DFT results

formula	symmetry	functional	result
monoclinic Al2Be2La4O11	C2	r2SCAN	density 6.21 g/cc; decomposition energy (negative if stable) 39 meV atom⁻¹; atomisation energy per atom 6.71 eV atom⁻¹
KAsF6	R-3	r2SCAN	density 3.43 g/cc; decomposition energy (negative if stable) -243 meV atom⁻¹; atomisation energy per atom 3.77 eV atom⁻¹
monoclinic CsCu2I4OY	P2/m	r2SCAN	density 4.96 g/cc; atomisation energy per atom 3.76 eV atom⁻¹
TiCu2Si2	I4/mmm	r2SCAN	density 5.71 g/cc; decomposition energy (negative if stable) 67 meV atom⁻¹; atomisation energy per atom 4.66 eV atom⁻¹; total density of states (TDOS) at E_F 0.22 per eV per atom